Computed values

At the level of a mean-field microkinetic model on rev-vdW-DF2 (worse than guessing on published processes), thermal ALD of Mo5Si3 on Si-terminated Mo5Si3(110) from Mo(N(CH3)2)4, then SiH3Cl (doses: 10 Pa for 2 s then 100 Pa for 10 s, with 5 s purges) (remark: this model missed its lab check; growth from the precursor alone may be false; the model has no sink for the precursor's carbon, so any that stays limits growth; saturation is unsure, as dense layers rebuild the surface; unlimited, CVD-like growth from an endless supply of gas, off the film's composition, with solid C favoured; the precursor alone deposits more if its residues can form a compound; not yet steady) shows a net areal density of Mo atoms added per cycle at 200 °C of 0.27 atoms/nm² and a net areal density of Si atoms added per cycle at 200 °C of 0.00 atoms/nm².
According to r2SCAN meta-GGA, oxygen vacancy in 3:1:2 amorphous In-Mg-Zn oxide (In:Mg:Zn cation ratio) (site-averaged, E$_{F}$ at the CBM, relative to ½O$_{2}$) (remark: a learned potential made the glass; not checked against measurements; some of its traps are shallow in r2SCAN, and may ionise in a larger cell) has a defect formation energy E^f[X^q] for q = 0 of 3.44 eV.
According to HSE06 hybrid DFT, a V_N carrying 2 extra F atoms near the Al$_{2}$O$_{3}$/Al$_{0.25}$Ga$_{0.75}$N(0001) heterointerface (depth 1.5 Å in the Al$_{0.25}$Ga$_{0.75}$N, Ga-polar (0001) face against Al$_{2}$O$_{3}$, interface 1) (remark: one site in one model; the defect moves or rebonds away from this site; includes a wider rearrangement of the stack; not checked against measurements) has a binding energy (positive if bound) relative to 2 separate atoms of interstitial F 5.1 Å into the Al0.25Ga0.75N (Fermi level at mid-gap of Al0.25Ga0.75N) of 7.13 eV.
At the HSE06 on r²SCAN geometries level, a Ga atom (bonded to 4 O; 3.40 Å from the defect) (the higher in coupling of 2 such) at an O vacancy (charge +2; the missing O was bonded to 1 In, 1 Ga and 1 Zn; nearest metals Ga at 1.9 Å, Zn at 2.1 Å, In at 3.0 Å, In at 3.1 Å and In at 3.4 Å) in a-InGaZnO (In:Ga:Zn = 1:2:1) (remark: such values missed their lab check; a learned potential made the glass; the structure isn't a minimum in HSE06; includes a lasting rearrangement of the glass) shows a ⁷¹Ga quadrupole coupling C_Q (eQV_zz/h) of 21.2 MHz.
According to r2SCAN meta-GGA, a Zn atom (bonded to 4 O; 2.58 Å from the defect) at an O vacancy (charge +2; the missing O was bonded to 2 In and 1 Zn; nearest metals In at 2.4 Å, Zn at 2.6 Å, In at 2.8 Å, In at 3.0 Å and In at 3.1 Å) in amorphous In-Zn oxide (In:Zn = 2:1) (remark: not checked against measurements; a learned potential made the glass; without the cell's charged background, about 0.2 eV higher per unit of positive charge; with the core hole its sign may differ) has a ΔE$_{B}$(Zn 1s, initial state) with respect to the pristine-film Zn average of 0.39 eV and an initial-state Zn 1s core-level binding energy shift relative to the same atom in the defect-free structure of 0.28 eV.
At the ωB97M-V//r²SCAN+rVV10 level, WCl5 adsorbed on fluorinated monoclinic ZrO2(-111), with 18.0 F per nm² (coverage 0.75 per nm², intact) (remark: not checked against measurements; the surface is metastable, as it has a lower form; a bond of the surface opens) shows an energy of adsorption, negative when adsorption is favorable of -1.15 eV.
According to optB88-vdW//rev-vdW-DF2, the reaction Mo2N(s) + MoO2Br2(g) → MoBr2(s) + MoO2(s) + MoN(s) (remark: this method missed its lab check, putting depositions too far uphill) has an electronic reaction energy ΔE$_{r}$ of -2.80 eV, a ΔG at 200 °C with each gas at 1 bar of -1.54 eV, a ΔG at 300 °C with each gas at 1 bar of -1.29 eV and a ΔG at 400 °C with each gas at 1 bar of -1.05 eV.
According to r2SCAN meta-GGA, an O vacancy with added F near the interface of monoclinic HfO2(001) on amorphous SiO2 (0.2 Å into the monoclinic HfO2 from interface 1) (remark: one site in one model; the defect moves or rebonds away from this site; includes a wider rearrangement of the stack; not checked against measurements) has an E$_{b}$(F) at constant q = 0 (vs. free F atom, E$_{b}$ > 0 means bound) of 5.62 eV.
At the r²SCAN with half a core hole level, an O atom (neighbours Zn at 1.94 Å (which has 4 O), Zn at 1.95 Å (4 O), Zn at 2.02 Å (4 O), In at 2.23 Å (6 O); 3.99 Å from the defect) at an O vacancy (charge 0; the missing O was bonded to 2 In and 2 Zn; nearest metals In at 1.2 Å, Zn at 2.0 Å, In at 2.5 Å, Zn at 2.7 Å and Zn at 3.6 Å) in amorphous ternary oxide containing indium and zinc in a mole ratio of 1 to 5 (remark: such values missed their lab check; a learned potential made the glass) shows an O K-edge XANES onset shift (same atom, with defect minus without) of -0.12 eV and an E$_{centroid}$(with defect) − E$_{centroid}$(without defect) for the same atom's O K-edge absorption of 0.26 eV.
At the HSE06 (relaxed in HSE06) level, interstitial H in amorphous In-Al oxide (In:Al = 2:1) (mean over sites) (remark: a learned potential made the glass; not checked against measurements; leaves out levels buried in the valence band, so may be too shallow; some of its traps are shallow in r2SCAN, and may ionise in a larger cell) shows an occupied defect-level position referred to E$_{CBM}$ (Kohn-Sham), q = -1, as a hydroxyl beside two trapped electrons of -0.88 eV.
According to HSE06 ΔSCF on r²SCAN geometries, an O atom (of a hydroxyl; neighbours Zn at 1.97 Å (which has 4 O), Zn at 2.19 Å (5 O); H at 0.976 Å; 0.98 Å from the defect) at interstitial H (charge -1; as a hydroxyl; nearest metals Zn at 2.4 Å, Zn at 2.5 Å, Zn at 2.5 Å, Zn at 2.5 Å and In at 3.1 Å) in amorphous ternary oxide containing indium and zinc in a mole ratio of 1 to 2 (remark: a learned potential made the glass; it may ionize in a larger cell; metals trap two of the electrons, and in HSE06 such forms are almost never as stable as charge +1; includes a lasting rearrangement of the glass; without the cell's charged background, about 0.2 eV higher per unit of positive charge) has an oxygen 1s core-level binding energy minus its mean value in the film without defects of 0.52 eV.
At the rev-vdW-DF2 level, the band of the O-H stretch of OH bonded to Si (one mode per cell) at the reacting site before the step O-H* + SiMe3(NMe2) → O-SiMe3* + HNMe2 on α-cristobalite SiO$_{2}$(101) with OSi(CH3)3 and OH surface densities of 2.4 and 2.4 nm⁻², respectively (cell area 1.6 nm²) (remark: not checked against measurements; one of several forms of this termination) shows an infrared intensity I$_{⊥}$ (per cell, field perpendicular to the surface plane) of 3.7 km/mol.
At the r²SCAN+rVV10 level, a surface Si atom (bonded to 3 N, and to F of the adsorbate; 0.2 Å below the adsorbate-free surface's top heavy atom; one of 2 alike) beside reacted CHF3 (split into CHF (on N) and 2 × F (on Si)) on bare (0001) face of beta-Si$_{3}$N$_{4}$ (adsorbate coverage of 0.67 per nm²) (remark: the surface is metastable, as it has a lower form; other products may be lower) shows a distance from Si to its nearest bonded N neighbour of 1.63 Å, a longest Si–N bond length of 1.78 Å and a Si(surface)-F(adsorbate) bond distance of 1.59 Å.
At the TASK on r²SCAN geometries level, cubic SrTiO3 (Pm-3m) with Ce on 12.5% of the Ti sites (2.1×10²¹ cm⁻³) (periodic array of neutral dopants, at the undoped r2SCAN lattice, no spin-orbit coupling) (remark: not checked against measurements; forms that distort the whole host were lower) shows an impurity scattering potential for electrons (rms matrix element times cell volume) at q = 0.80 Å⁻¹ and 0.09 eV from the conduction band edge of 140 eV Å³.
According to PBEsol on HSE06 geometries, Cr on Ga's site in zinc-blende GaAs (space group F-43m) (charge -1, spin 2, about Cs symmetry, nucleus: Ga with 4 As at 2.43 to 2.47 Å, 3.99 Å from the atom with the most spin, mean of 2 alike) (remark: the isotropic part lacks core polarization) has a Fermi contact term for ⁶⁹Ga of 46.4 MHz and an axial hyperfine coupling constant b of ⁶⁹Ga (with A∥ = a + 2b) of 0.53 MHz.
According to PBEsol + harmonic transition-state theory on rescaled r²SCAN geometries and vibrations, F$_{\mathrm{i}}$ diffusion in hexagonal TiB$_{2}$ (titanium diboride) (space group P6/mmm, #191) (1 bar F$_{2}$ atmosphere, fastest transport direction, lying in the (001) plane, ideal dilute solution assumed, compound formation excluded) (remark: not checked against measurements) has a log10 P (permeability in atoms/m/s, T = 100 °C) of -51.0, a log10 P (permeability in atoms/m/s, T = 400 °C) of -20.2 and a log10 P (permeability in atoms/m/s, T = 800 °C) of -5.9.
At the r2SCAN meta-GGA level, In migration by the vacancy mechanism in cubic Sc2O3 (space group Ia-3) (path: the lowest for long-range travel, on Sc's site, paired with a vacancy of Sc, charge -3) (remark: a rival form or path lies close; not checked against measurements) shows an energy barrier to migration with the cell volume changed hydrostatically by -1.5% of 2.426 eV, an energy barrier to migration with the cell volume changed hydrostatically by +1.5% of 2.436 eV, a migration energy at -2% biaxial strain in the (001) plane for the most favorable orientation of 2.267 eV, a migration energy at +2% biaxial strain in the (001) plane for the most favorable orientation of 2.258 eV, an activation energy for migration in the most favorable orientation, uniaxially stressed along [110] to -1% strain of 2.382 eV and an activation energy for migration in the most favorable orientation, uniaxially stressed along [110] to +1% strain of 2.407 eV.
According to HSE06 ΔSCF on r²SCAN+rVV10 geometries, a C atom (bonded to O, and to Ge of the surface) of intact adsorbed CO on clean Ge(100)-p(2×2) with buckled dimers (adsorbate coverage of 0.78 per nm²) (remark: less sure, as electrons probably drifted into a level that the hole pulls down) has a C 1s binding energy (referenced to the vacuum level of the adsorbate-free surface, calibrated to one measured line) of 291.99 eV.
At the r²SCAN+rVV10//rev-vdW-DF2 level, the reaction AlH(acac)* → Al(acac)* + H* on Al/Cu-terminated θ-CuAl2(101) (acac: acetylacetonate) (remark: the same calculation in rev-vdW-DF2 missed its lab check) shows a transition-state energy relative to the adsorbed reactant of 0.60 eV.
At the PW6B95-D3(BJ)//ωB97X-D3(BJ) level, the gas-phase silylation Cu(dmap)2 + SiH2Cl2 → Cu(SiHCl2)(dmap) + Hdmap (Hdmap: 1-dimethylamino-2-propanol, dmap: 1-dimethylamino-2-propoxide) (remark: not checked against measurements) shows a ΔH of reaction at 298 K of 81.1 kJ/mol.
According to HSE06 on r²SCAN+rVV10 geometries, layered hexagonal (held flat) AlN with In on 16.7% of the cation sites and Gd on 16.7% of the cation sites (stress-free, one quasi-random Al32In8Gd8N48 cell) (remark: not checked against measurements; 4f levels left out) has a valence band edge relative to the wurtzite VBM, with levels aligned at the anions of 0.76 eV and a shift of the conduction band minimum from its wurtzite-phase value, referenced to the anions of 0.09 eV.
At the r²SCAN on HSE06 geometries level, the Va$_{\mathrm{O}}$ defect in monoclinic InGaZnO$_{4}$ (IGZO) (space group P2/m, #10) (Ga and Zn ordered in rows, charge +1, spin 1/2, on the O site with 3 In and 1 Zn at a mean 2.12 Å, about Cs symmetry, nucleus: In with 5 O at 2.12 to 2.22 Å, 3.42 Å from the atom with the most spin, mean of 2 alike) (remark: this charge is never the stable one) shows a ¹¹⁵In nuclear quadrupole coupling constant of 211 MHz and an atomic spin population (Voronoi partitioning) of 0.119 electrons.
According to r²SCAN molecular dynamics, one impact of a neutral 15 eV Ar atom on initially clean Si(100)-p(2×2) buckled-dimer surface with Cl at a coverage of 10.2 × 10¹⁴ cm⁻² (normal incidence, impact parameter 1.55 Å to Cl (0.7 Å below the top) and 1.81 Å to another Cl (1.9 Å below the top), slab at 0 K, depths below the host's highest atom, negative above it) (remark: the total energy wasn't well conserved; one trajectory, not a mean) has a projectile kinetic energy E$_{k}$ at time 1.3 fs of 15.02 eV, a projectile kinetic energy E$_{k}$ at time 8.9 fs of 14.96 eV, a projectile kinetic energy E$_{k}$ at time 16.6 fs of 14.40 eV, a projectile kinetic energy E$_{k}$ at time 24.6 fs of 12.14 eV, a projectile kinetic energy E$_{k}$ at time 29.9 fs of 10.14 eV and a projectile kinetic energy E$_{k}$ at time 33.6 fs of 9.25 eV.
According to DD-RSH-CAM, Br on As's site in Ga7AlAs8 (space group F-43m) (an ordered alloy, on the 16e site with 4 Ga neighbours at a mean 2.46 Å) has a nearest-neighbour Br–Ga distance, charge state +1 of 2.72 Å and a Br displacement from the ideal lattice site, charge state +1 of 0.05 Å.